Computed values

When an O atom (bonded to 2 In, 1 Ga and 1 Zn; 2.76 Å from the defect) at an O vacancy holding two H (charge 0; as two H on metals; the missing O was bonded to 3 In and 1 Ga; nearest metals Ga at 1.9 Å, In at 2.3 Å, In at 2.3 Å, In at 2.4 Å and In at 3.5 Å) in a-In–Ga–Zn–O with cation ratio In:Ga:Zn = 5:1:3 is calculated with HSE06 on r2SCAN geometries (remark: such values missed their lab check; a learned potential made the glass), the electric quadrupole coupling constant C_Q of the O-17 nucleus is 2.11 MHz.
We ran r2SCAN+rVV10 on the reaction Hf* + 4 F* + 3 Hacac(g) → Hf vacancy + HfF(acac)3(g) + 3 HF(g) at a top Hf atom (originally bonded to already come out onto the surface, 6.3 Å from its site, and has 6 F) on m-HfO₂(1̄11) fluorinated to 18.3 F per nm² (1.31 nm² supercell with the surface rebuilt) (remark: this method missed its lab check on which materials etch; the surface has many rebuilt forms, and lower ones may exist; the surface is metastable, as it has a lower form) and found that its total reaction energy per atom removed is 2.54 eV.
We ran r2SCAN+rVV10 on near-interface oxygen vacancy in a-HfO₂/a-Al₂O₃ (0.9 Å into the amorphous Al2O3 from interface 1, total charge 0, reaction: the O vacancy + H2 → 2 H on its cations) (remark: one path at one site in one model; not checked against measurements) and found that its IS energy referenced to the separated reactants, neutral site and gas-phase H₂ is 0.58 eV and its TS energy referenced to the separated reactants, neutral site and gas-phase H₂ is 0.74 eV.
We ran harmonic transition-state theory on optB88-vdW//rev-vdW-DF2 on the elementary step Ir(CH₃C(O)CC(CH₃)O)(ads) → Ir(ads) + CH₃C(O)CC(CH₃)O(ads) on the Ir(211) surface (remark: the same calculation in rev-vdW-DF2 missed its lab check on barriers; no saddle, and the path may rise further) and found that its lg(k_fwd/s⁻¹) at 200 °C is 7.9, its lg(k_fwd/s⁻¹) at 300 °C is 8.7, its lg(k_fwd/s⁻¹) at 400 °C is 9.3 and its log10 of the reverse rate constant in s⁻¹ at 300 °C, per site at unit coverages is 6.0.
When the step with initial state cyclo[C(C(CH)(CH₂))CCHC(CH₃)CHCH]* and final state cyclo[C(C(CH)(CH₂))CCHC(CH₂)CHCH]* + H* on Ru (101̄5) is calculated with optB88-vdW//rev-vdW-DF2 (remark: the same calculation in rev-vdW-DF2 missed its lab check), the activation barrier relative to the adsorbed reactant is 0.72 eV.
We ran TASK on r2SCAN geometries on ZnO:Ga (P63mc, [Ga] = 2.6×10²¹ cm⁻³, 6.25% of Zn sites) (periodic dopants in charge state q = 0, undoped lattice parameters from r2SCAN, w/o SOC) (remark: not checked against measurements) and found that its VBM energy of the doped crystal relative to the pristine VBM, after alignment at the host cores is -0.033 eV, its unfolded spectral weight of the valence band maximum is 81 %, its Ga-projected weight of the valence-band edge is 0.1 %, its host-core-aligned shift of the conduction band minimum (CBM) with doping is -0.306 eV, its conduction-band-edge spectral weight after doping is 97 % and its Ga-projected weight of the conduction-band edge is 6.6 %.
When the reaction Sn(acac)3* + Hacac(g) → Sn(acac)4* + H* (on O) at a top Sn atom (originally bonded to 5 O) on (110)-oriented rutile SnO₂ with a bare surface (1.29 nm^2 surface supercell) is calculated with RPBE//r2SCAN+rVV10 (remark: not checked against measurements; a state may be metastable; crowded by its periodic images; sensitive to the slab's thickness), the reaction energy of the ligand's uptake is -0.22 eV.
When gaseous GaMe2(dmp)⁺ (doublet, cation of: (3-dimethylaminopropyl)dimethylgallium) is calculated with ωB97X-D3(BJ), the shortest centre–ligand Ga–C bond distance is 1.946 Å, the longest centre–ligand distance r_max(Ga–C) is 2.423 Å, the r(Ga-N) is 2.076 Å, the smallest C–Ga–C valence angle is 100 degrees, the largest C–Ga–C bond angle is 137 degrees and the min ∠C-Ga-N is 84 degrees.
When a B_N-Hᵢ pair in hexagonal boron nitride (at the measured lattice, charge -1, Cs symmetry, local vibrational mode: the only one, mainly a stretch of B-H) is calculated with HSE, the ν_harm is 2523 1/cm.
When the reaction [C5H9O2]* + Mo(CO)6 → [C5H9O2]Mo(CO)5* + CO at a full inhibitor layer of pivalic acid (bound by tBuCOOH + OH* → C5H9O2* + H2O; 3.6 per nm²), less one molecule per cell, on a-Al₂O₃ with an OH site density of 7.2 sites/nm² (simulation cell cross-section 1.11 nm²) is calculated with HSE06-D3(BJ)//r2SCAN+rVV10 (remark: not checked against measurements; one patch of a glass that a learned potential made; the slab has a lower form), the E_TS relative to the separated reactants is 1.16 eV, the activation energy from the adsorbed state is 1.74 eV, the reaction energy from the separated reactants to the adsorbed products is 0.67 eV and the ΔE_r for non-interacting reactants going to non-interacting products is 1.00 eV.
When the gas-phase dissociative ionization e⁻ + BCl2(OEt) → BCl2 + OEt⁺ (rearranged) + 2 e⁻ is calculated with PBE0-D3(BJ)//ωB97X-D3(BJ) (remark: not checked against measurements), the 0 K thermochemical limit for the reaction is 11.97 eV.
We ran rev-vdW-DF2//r2SCAN+rVV10 on the reaction [C4H10O3P]* + Ru(dmbd)(CO)3 → [C4H10O3P]Ru(dmbd)(CO)2* + CO (Ru(dmbd)(CO)3 = tricarbonyl(2,3-dimethylbutadiene)ruthenium) at a full inhibitor layer of butylphosphonic acid (bound by BuPO3H2 + OH* → PC4H10O3* + H2O; 3.4 per nm²), less one molecule per cell, on a-SiO₂ with an OH site density of 4.1 sites/nm² (simulation cell cross-section 1.45 nm²) (remark: not checked against measurements; one patch of a glass that a learned potential made; the reference layer relaxed to a lower form; the slab has a lower form) and found that its reaction energy from the separated reactants to the adsorbed products is 0.82 eV and its ΔE_r for non-interacting reactants going to non-interacting products is 1.02 eV.
When a Si atom (bonded to 4 F, and to 2 O of the surface) of intact adsorbed SiF4 on OH-terminated m-HfO₂(1̄11) (terminal OH: 2.3 nm⁻², bridging OH: 2.3 nm⁻²) (adsorbate coverage of 0.76 per nm²) is calculated with HSE06 ΔSCF on r2SCAN+rVV10 geometries (remark: its lab check passed, but had no case like this), the Si 2p3/2 binding energy (referenced to the vacuum level of the adsorbate-free surface, calibrated to one measured line) is 108.50 eV.
When Ru_5 on TiN(111) with the next N plane completely substituted by O (lowest-energy structure found, unreacted with the surface) is calculated with GGA-PBEsol (remark: the same calculation in r2SCAN+rVV10 missed its lab check; rests on an intact structure that is metastable against reacting with the surface; an idealized termination), the energy cost of dividing into two surface-bound clusters with 3 and 2 atoms is 5.10 eV.
When a Ga atom (bonded to 4 O; 3.99 Å from the defect) at interstitial H (charge +1; as a hydroxyl; nearest metals Ga at 2.3 Å, Ga at 2.4 Å, Ga at 2.4 Å, Ga at 2.8 Å and Ga at 3.0 Å) in non-crystalline Ga₂O₃ is calculated with r²SCAN (remark: such values missed their lab check; a learned potential made the glass), the C_Q(⁷¹Ga) is -17.0 MHz and the quadrupole asymmetry parameter η is 0.62.
When gaseous LaMe⁺ (doublet, cation of: methyllanthanum) is calculated with ωB97X-D3(BJ), the q_Hirshfeld(La) is 1.19 e, the Hirshfeld charge on the CH₃ ligand is -0.19 e, the Hirshfeld atomic spin population of lanthanum is 0.99 and the net Hirshfeld spin population (α − β) on Me is 0.01.
We ran r2SCAN-D4//ωB97X-D3(BJ) on the gas-phase dissociative ionization e⁻ + SiHBr → SiH⁺ + Br + 2 e⁻ (remark: not checked against measurements) and found that its 0 K thermochemical limit for the reaction is 11.98 eV.
We ran r2SCAN+rVV10 on SiH₄ adsorbate on hexagonal La₂O₃(0001) bearing 10.0 OH per nm² from hydroxylation (adsorbed without dissociation, 0.83/nm²) (remark: one of several forms of this termination; the surface is metastable, as it has a lower form) and found that its net atoms-in-molecules (Bader) charge on the adsorbate is 0.00 e and its change in vacuum level on adsorption is 0.87 eV.
We ran DD-r2SCAN on a vacancy of O in monoclinic ZrO2 in P21/c (on the O site with 3 Zr neighbours at a mean 2.09 Å, net spin 0 μB at charge +2 and 1 μB at charge +1) (remark: the host also self-traps holes; such barriers missed their lab check, and real ones can be far lower) and found that its hole capture barrier E_b (classical, CCD, initial charge state q = +1) is 2.00 eV and its Marcus hole-capture barrier, q = +1 is 1.73 eV.
We ran detailed balance with unit sticking on rev-vdW-DF2 on WF₄/W(110) (remark: this method missed its lab check on binding energies) and found that its lg(k_des/s⁻¹) at T = 200 °C is -27.9, its lg(k_des/s⁻¹) at T = 300 °C is -20.0 and its lg(k_des/s⁻¹) at T = 400 °C is -14.5.
We ran r²SCAN on an O atom (bonded to 2 Ga and 1 Zn; to 2 Ga and 2 Zn without the defect; 2.65 Å from the defect) at an O vacancy holding one H (charge +1; as H on metal; the missing O was bonded to 2 Ga and 1 Zn; nearest metals Ga at 1.7 Å, Ga at 1.8 Å, Zn at 3.4 Å, Ga at 3.9 Å and In at 3.9 Å) in low-density amorphous InGaZnO₄ (5.24 g/cm³) (remark: not checked against measurements; a learned potential made the glass; without the cell's charged background, about 0.2 eV higher per unit of positive charge; with the core hole its sign may differ) and found that its O 1s BE shift (initial state only) vs. mean O BE of the defect-free film is 0.42 eV and its initial-state chemical shift of the O 1s XPS binding energy from the same atom's defect-free value is 0.07 eV.
We ran PBE0-D3(BJ)//ωB97X-D3(BJ) on the gas-phase ion-pair formation e⁻ + Pd(acac)2 → Pd(acac)⁺ + acac⁻ + e⁻ (acac: acetylacetonato) (remark: not checked against measurements) and found that its 0 K thermochemical limit for the reaction is 8.22 eV.
We ran HSE on an O vacancy holding one H (charge 0; as H on metal; the missing O was bonded to 1 In, 1 Ga and 2 Zn; nearest metals Ga at 1.6 Å, Zn at 1.9 Å, In at 2.6 Å, Zn at 2.6 Å and Zn at 3.6 Å) in a-In–Ga–Zn–O with cation ratio In:Ga:Zn = 1:3:2 (remark: not checked against measurements; a learned potential made the glass; it may ionize in a larger cell) and found that its E_q − ½(E_(q−1) + E_(q+1)) (> 0: charge state q never stable) is 0.42 eV.
When an N atom (in C9H24HfN3; bonded to 2 C and Hf) of the adsorbed product of the step Hf(NEtMe)4 → Hf(NEtMe)3* + NEtMe* on bare wurtzite ZnO(10-10) (coverage 0.75 per nm²) is calculated with r2SCAN ΔSCF on r2SCAN+rVV10 geometries (remark: not checked against measurements; the product may have lower forms), the N 1s binding energy shift vs. N bound to 2 C and Hf in gaseous TEMAH is 0.05 eV, the N 1s binding energy shift excluding final-state screening, with respect to N bonded to 2 C and Hf in gas-phase TEMAHf is 0.98 eV and the ΔBE_final-state(N 1s) relative to N bonded to 2 C and Hf in TEMAHf(g) is -0.93 eV.
When the gas-phase dissociative electron attachment e⁻ + Co(CO)(NO)(OH2) → Co(CO)(OH2) + NO⁻ is calculated with PBE0-D3(BJ)//ωB97X-D3(BJ) (remark: not checked against measurements), the 0 K thermochemical limit for the reaction is 1.63 eV.
When the transition state for the insertion reaction SiHCl₃ + SiH₂ → SiH₂ClSiHCl₂ in the gas phase (singlet pathway) is calculated with ωB97X-D3(BJ), the breaking Si–Cl bond length is 2.14 Å, the Mayer bond index of the breaking Si···Cl bond is 0.88, the Si–Si bond-forming distance is 2.68 Å, the MBO of the forming Si–Si bond is 0.48, the Si-Cl distance (forming bond) is 2.40 Å and the MBO of the forming Si–Cl bond is 0.53.
When gaseous BMe3(PH3)⁺ (doublet, cation of: trimethyl(phosphine)boron) is calculated with ωB97X-D3(BJ), the shortest centre–ligand B–C bond distance is 1.571 Å, the longest centre–ligand distance r_max(B–C) is 2.075 Å, the r(B-P) is 1.990 Å, the smallest C–B–C valence angle is 101 degrees, the largest C–B–C bond angle is 125 degrees and the min ∠C-B-P is 98 degrees.
We ran HSE06 on r2SCAN geometries on an In atom (neighbours O at 2.11, 2.18, 2.23, 2.23, 2.27 and 2.27 Å; nearest metal In at 3.15 Å; 4.1 Å from the defect) at an O vacancy (charge +1; the missing O was bonded to 2 In, 1 Ga and 1 Zn; nearest metals Ga at 1.8 Å, In at 2.3 Å, In at 2.4 Å, Zn at 2.5 Å and Ga at 3.2 Å) in a-In–Ga–Zn–O with cation ratio In:Ga:Zn = 2:1:3 (remark: a learned potential made the glass; it may ionize in a larger cell; this form is never the stable one in HSE06) and found that its s-projected atomic spin population (PAW sphere) is 0.006 electrons, its l = 1 projected spin population in the atom's PAW augmentation sphere is 0.000 electrons and its d spin density integrated over the atom's PAW sphere is 0.000 electrons.
We ran CCSD(T)//ωB97X-D3(BJ) on gaseous CoO(OH)2 (name: dihydroxooxocobalt) (remark: not checked against measurements; a large triples correction) and found that its adiabatic ionization energy (rearranged cation) is 10.35 eV.
When gaseous AlH2(vinyl) is calculated with PBE0-D3(BJ), the Al-H bond length (central atom to ligand) is 1.586 Å, the Al-C bond length (central atom to ligand) is 1.937 Å, the IAO charge on the central Al is 0.81 e and the QTAIM atomic charge q(Al) at the central atom is 2.25 e.
When adsorbed NH₃ on clean GaAs(110) (adsorbed without dissociation, 0.74/nm²) is calculated with rev-vdW-DF2//r2SCAN+rVV10 (remark: the same calculation in r2SCAN+rVV10 missed its lab check), the adsorption energy, defined as E(adsorbate/surface) − E(surface) − E(free adsorbate) is -1.15 eV.
We ran PBE0-D3(BJ)//ωB97X-D3(BJ) on the gas-phase dissociative ionization e⁻ + GeMe3(OiPr) → GeMe3 + OiPr⁺ (rearranged) + 2 e⁻ (remark: not checked against measurements) and found that its 0 K thermochemical limit for the reaction is 9.52 eV.